Computed values

ThPbLi2Cl8 (P-1) / r²SCAN shifted to the HSE06 gap + SOC / absorption threshold for vertical transitions at α = 1 μm⁻¹: 4.63 eV / calculated E_onset − Eg: 0.02 eV / absorption threshold for vertical transitions at α = 10 μm⁻¹: 4.64 eV / direct contribution to the absorption coefficient at 589 nm: 0.00 per μm / ideal solar cell efficiency for a 0.5 μm thick absorber with direct absorption only: 0.0 %
VGaMg2O6 (R3) / r²SCAN shifted to the HSE06 gap / absorption threshold for vertical transitions at α = 1 μm⁻¹: 3.67 eV / calculated E_onset − Eg: 0.03 eV / absorption threshold for vertical transitions at α = 10 μm⁻¹: 4.03 eV / direct contribution to the absorption coefficient at 589 nm: 0.00 per μm / ideal solar cell efficiency for a 0.5 μm thick absorber with direct absorption only: 0.6 %
Pd(NO3)2·2H2O (P2_1/c) / r²SCAN+rVV10 shifted to the HSE06 gap / absorption threshold for vertical transitions at α = 1 μm⁻¹: 4.56 eV / calculated E_onset − Eg: 0.67 eV / absorption threshold for vertical transitions at α = 10 μm⁻¹: 4.98 eV / direct contribution to the absorption coefficient at 589 nm: 0.00 per μm / ideal solar cell efficiency for a 0.5 μm thick absorber with direct absorption only: 0.0 %
AgCaF3 (Pnma) / r²SCAN shifted to the HSE06 gap / absorption threshold for vertical transitions at α = 1 μm⁻¹: 5.04 eV / calculated E_onset − Eg: 0.82 eV / absorption threshold for vertical transitions at α = 10 μm⁻¹: 7.08 eV / direct contribution to the absorption coefficient at 589 nm: 0.00 per μm / ideal solar cell efficiency for a 0.5 μm thick absorber with direct absorption only: 0.0 %
MgB2O(OH)6 (P42/n) / r²SCAN shifted to the HSE06 gap / absorption threshold for vertical transitions at α = 1 μm⁻¹: 7.99 eV / calculated E_onset − Eg: 0.39 eV / absorption threshold for vertical transitions at α = 10 μm⁻¹: 8.88 eV / direct contribution to the absorption coefficient at 589 nm: 0.00 per μm / ideal solar cell efficiency for a 0.5 μm thick absorber with direct absorption only: 0.0 %
NiLi2P2S6 (P312) / r²SCAN shifted to the HSE06 gap / absorption threshold for vertical transitions at α = 1 μm⁻¹: 3.01 eV / calculated E_onset − Eg: 0.20 eV / absorption threshold for vertical transitions at α = 10 μm⁻¹: 3.42 eV / direct contribution to the absorption coefficient at 589 nm: 0.00 per μm / ideal solar cell efficiency for a 0.5 μm thick absorber with direct absorption only: 4.7 %
NaClF4 (I-4m2) / r²SCAN shifted to the HSE06 gap / absorption threshold for vertical transitions at α = 1 μm⁻¹: 5.92 eV / calculated E_onset − Eg: 0.32 eV / absorption threshold for vertical transitions at α = 10 μm⁻¹: 6.45 eV / direct contribution to the absorption coefficient at 589 nm: 0.00 per μm / ideal solar cell efficiency for a 0.5 μm thick absorber with direct absorption only: 0.0 %
TiAcKS4 (P2_1/m) / r²SCAN+rVV10 shifted to the HSE06 gap / absorption threshold for vertical transitions at α = 1 μm⁻¹: 3.39 eV / calculated E_onset − Eg: 0.25 eV / absorption threshold for vertical transitions at α = 10 μm⁻¹: 3.63 eV / direct contribution to the absorption coefficient at 589 nm: 0.00 per μm / ideal solar cell efficiency for a 0.5 μm thick absorber with direct absorption only: 1.7 %
Rb2BiWO8P (Ibca) / r²SCAN shifted to the HSE06 gap / absorption threshold for vertical transitions at α = 1 μm⁻¹: 5.47 eV / calculated E_onset − Eg: 0.18 eV / absorption threshold for vertical transitions at α = 10 μm⁻¹: 5.62 eV / direct contribution to the absorption coefficient at 589 nm: 0.00 per μm / ideal solar cell efficiency for a 0.5 μm thick absorber with direct absorption only: 0.0 %
ThFr2F6 (P-62m) / r²SCAN shifted to the HSE06 gap / absorption threshold for vertical transitions at α = 1 μm⁻¹: 8.25 eV / calculated E_onset − Eg: 0.16 eV / absorption threshold for vertical transitions at α = 10 μm⁻¹: 8.96 eV / direct contribution to the absorption coefficient at 589 nm: 0.00 per μm / ideal solar cell efficiency for a 0.5 μm thick absorber with direct absorption only: 0.0 %
τ-ZrH2P2O8 / r²SCAN shifted to the HSE06 gap / absorption threshold for vertical transitions at α = 1 μm⁻¹: 6.60 eV / calculated E_onset − Eg: 0.19 eV / absorption threshold for vertical transitions at α = 10 μm⁻¹: 6.81 eV / direct contribution to the absorption coefficient at 589 nm: 0.00 per μm / ideal solar cell efficiency for a 0.5 μm thick absorber with direct absorption only: 0.0 %
CaMgGeCl6 (P42nm) / r²SCAN+rVV10 shifted to the HSE06 gap / absorption threshold for vertical transitions at α = 1 μm⁻¹: 4.78 eV / calculated E_onset − Eg: 0.03 eV / absorption threshold for vertical transitions at α = 10 μm⁻¹: 4.78 eV / direct contribution to the absorption coefficient at 589 nm: 0.00 per μm / ideal solar cell efficiency for a 0.5 μm thick absorber with direct absorption only: 0.0 %
LiAsBr4 (C2/c) / r²SCAN+rVV10 shifted to the HSE06 gap / absorption threshold for vertical transitions at α = 1 μm⁻¹: 3.41 eV / calculated E_onset − Eg: 0.09 eV / absorption threshold for vertical transitions at α = 10 μm⁻¹: 3.55 eV / direct contribution to the absorption coefficient at 589 nm: 0.00 per μm / ideal solar cell efficiency for a 0.5 μm thick absorber with direct absorption only: 1.6 %
Pb5Zr3Ti2O15 (Cmm2) / r²SCAN shifted to the HSE06 gap / absorption threshold for vertical transitions at α = 1 μm⁻¹: 4.21 eV / calculated E_onset − Eg: 0.83 eV / absorption threshold for vertical transitions at α = 10 μm⁻¹: 4.55 eV / direct contribution to the absorption coefficient at 589 nm: 0.00 per μm / ideal solar cell efficiency for a 0.5 μm thick absorber with direct absorption only: 0.0 %
BiCa2Na3O6 (Fddd) / r²SCAN shifted to the HSE06 gap / absorption threshold for vertical transitions at α = 1 μm⁻¹: 3.40 eV / calculated E_onset − Eg: 0.05 eV / absorption threshold for vertical transitions at α = 10 μm⁻¹: 3.74 eV / direct contribution to the absorption coefficient at 589 nm: 0.00 per μm / ideal solar cell efficiency for a 0.5 μm thick absorber with direct absorption only: 1.7 %
RbNa2PS4 (P-421c) / r²SCAN+rVV10 shifted to the HSE06 gap / absorption threshold for vertical transitions at α = 1 μm⁻¹: 4.33 eV / calculated E_onset − Eg: 0.73 eV / absorption threshold for vertical transitions at α = 10 μm⁻¹: 5.29 eV / direct contribution to the absorption coefficient at 589 nm: 0.00 per μm / ideal solar cell efficiency for a 0.5 μm thick absorber with direct absorption only: 0.0 %
ordered Cs0.5K1.5TlCl3 (C2/m) / r²SCAN+rVV10 shifted to the HSE06 gap / absorption threshold for vertical transitions at α = 1 μm⁻¹: 5.15 eV / calculated E_onset − Eg: 0.08 eV / absorption threshold for vertical transitions at α = 10 μm⁻¹: 5.35 eV / direct contribution to the absorption coefficient at 589 nm: 0.00 per μm / ideal solar cell efficiency for a 0.5 μm thick absorber with direct absorption only: 0.0 %
C5H9LiO2 (P2_1/c) / r²SCAN+rVV10 shifted to the HSE06 gap / absorption threshold for vertical transitions at α = 1 μm⁻¹: 7.18 eV / calculated E_onset − Eg: 0.10 eV / absorption threshold for vertical transitions at α = 10 μm⁻¹: 7.34 eV / direct contribution to the absorption coefficient at 589 nm: 0.00 per μm / ideal solar cell efficiency for a 0.5 μm thick absorber with direct absorption only: 0.0 %
CsZn2BO3F2 (R32) / r²SCAN shifted to the HSE06 gap / absorption threshold for vertical transitions at α = 1 μm⁻¹: 6.01 eV / calculated E_onset − Eg: 0.53 eV / absorption threshold for vertical transitions at α = 10 μm⁻¹: 7.01 eV / direct contribution to the absorption coefficient at 589 nm: 0.00 per μm / ideal solar cell efficiency for a 0.5 μm thick absorber with direct absorption only: 0.0 %
Rb2SnCl4F2 (C2/m) / r²SCAN+rVV10 shifted to the HSE06 gap / absorption threshold for vertical transitions at α = 1 μm⁻¹: 5.26 eV / calculated E_onset − Eg: 0.47 eV / absorption threshold for vertical transitions at α = 10 μm⁻¹: 5.56 eV / direct contribution to the absorption coefficient at 589 nm: 0.00 per μm / ideal solar cell efficiency for a 0.5 μm thick absorber with direct absorption only: 0.0 %
Ga3In14Pt2O8F15 (R-3) / r²SCAN shifted to the HSE06 gap / absorption threshold for vertical transitions at α = 1 μm⁻¹: 3.12 eV / calculated E_onset − Eg: 0.05 eV / absorption threshold for vertical transitions at α = 10 μm⁻¹: 3.31 eV / direct contribution to the absorption coefficient at 589 nm: 0.00 per μm / ideal solar cell efficiency for a 0.5 μm thick absorber with direct absorption only: 3.4 %
C4H10CuN2O4 (C2/m) / r²SCAN+rVV10 shifted to the HSE06 gap / absorption threshold for vertical transitions at α = 1 μm⁻¹: 4.17 eV / calculated E_onset − Eg: 0.04 eV / absorption threshold for vertical transitions at α = 10 μm⁻¹: 4.24 eV / direct contribution to the absorption coefficient at 589 nm: 0.00 per μm / ideal solar cell efficiency for a 0.5 μm thick absorber with direct absorption only: 0.0 %
Ba2SrAs2O8 (R-3m) / r²SCAN shifted to the HSE06 gap / absorption threshold for vertical transitions at α = 1 μm⁻¹: 6.61 eV / calculated E_onset − Eg: 0.35 eV / absorption threshold for vertical transitions at α = 10 μm⁻¹: 7.15 eV / direct contribution to the absorption coefficient at 589 nm: 0.00 per μm / ideal solar cell efficiency for a 0.5 μm thick absorber with direct absorption only: 0.0 %
CaAgTl2Br5 (Cmc2_1) / r²SCAN+rVV10 shifted to the HSE06 gap / absorption threshold for vertical transitions at α = 1 μm⁻¹: 3.87 eV / calculated E_onset − Eg: 0.28 eV / absorption threshold for vertical transitions at α = 10 μm⁻¹: 4.32 eV / direct contribution to the absorption coefficient at 589 nm: 0.00 per μm / ideal solar cell efficiency for a 0.5 μm thick absorber with direct absorption only: 0.2 %
scheelite-type NdAsO4 / r²SCAN shifted to the HSE06 gap (remark: 4f levels left out) / absorption threshold for vertical transitions at α = 1 μm⁻¹: 6.25 eV / calculated E_onset − Eg: 0.04 eV / absorption threshold for vertical transitions at α = 10 μm⁻¹: 6.66 eV / direct contribution to the absorption coefficient at 589 nm: 0.00 per μm / ideal solar cell efficiency for a 0.5 μm thick absorber with direct absorption only: 0.0 %
MgSnF4 (Cmc21) / r²SCAN shifted to the HSE06 gap / absorption threshold for vertical transitions at α = 1 μm⁻¹: 5.84 eV / calculated E_onset − Eg: 0.21 eV / absorption threshold for vertical transitions at α = 10 μm⁻¹: 5.96 eV / direct contribution to the absorption coefficient at 589 nm: 0.00 per μm / ideal solar cell efficiency for a 0.5 μm thick absorber with direct absorption only: 0.0 %
HfBaN2 (I-42d) / r²SCAN shifted to the HSE06 gap / absorption threshold for vertical transitions at α = 1 μm⁻¹: 3.25 eV / calculated E_onset − Eg: 0.14 eV / absorption threshold for vertical transitions at α = 10 μm⁻¹: 3.51 eV / direct contribution to the absorption coefficient at 589 nm: 0.00 per μm / ideal solar cell efficiency for a 0.5 μm thick absorber with direct absorption only: 2.4 %
BiAcRa2O6 (R-3) / r²SCAN shifted to the HSE06 gap / absorption threshold for vertical transitions at α = 1 μm⁻¹: 4.00 eV / calculated E_onset − Eg: 0.61 eV / absorption threshold for vertical transitions at α = 10 μm⁻¹: 4.24 eV / direct contribution to the absorption coefficient at 589 nm: 0.00 per μm / ideal solar cell efficiency for a 0.5 μm thick absorber with direct absorption only: 0.0 %
C20H22MnN12O4 (P-1) / r²SCAN+rVV10 shifted to the HSE06 gap / absorption threshold for vertical transitions at α = 1 μm⁻¹: 5.05 eV / calculated E_onset − Eg: 1.36 eV / absorption threshold for vertical transitions at α = 10 μm⁻¹: 5.14 eV / direct contribution to the absorption coefficient at 589 nm: 0.00 per μm / ideal solar cell efficiency for a 0.5 μm thick absorber with direct absorption only: 0.1 %
BiGa2AlO6 (C2/c) / r²SCAN shifted to the HSE06 gap + SOC / absorption threshold for vertical transitions at α = 1 μm⁻¹: 4.27 eV / calculated E_onset − Eg: 0.38 eV / absorption threshold for vertical transitions at α = 10 μm⁻¹: 4.50 eV / direct contribution to the absorption coefficient at 589 nm: 0.00 per μm / ideal solar cell efficiency for a 0.5 μm thick absorber with direct absorption only: 0.0 %
Pb2YbSbO6 (C2/m) / r²SCAN shifted to the HSE06 gap / absorption threshold for vertical transitions at α = 1 μm⁻¹: 3.58 eV / calculated E_onset − Eg: 0.17 eV / absorption threshold for vertical transitions at α = 10 μm⁻¹: 6.27 eV / direct contribution to the absorption coefficient at 589 nm: 0.00 per μm / ideal solar cell efficiency for a 0.5 μm thick absorber with direct absorption only: 0.9 %
C7H7NO6Sr (P-1) / r²SCAN+rVV10 shifted to the HSE06 gap / absorption threshold for vertical transitions at α = 1 μm⁻¹: 4.83 eV / calculated E_onset − Eg: 0.06 eV / absorption threshold for vertical transitions at α = 10 μm⁻¹: 5.17 eV / direct contribution to the absorption coefficient at 589 nm: 0.00 per μm / ideal solar cell efficiency for a 0.5 μm thick absorber with direct absorption only: 0.0 %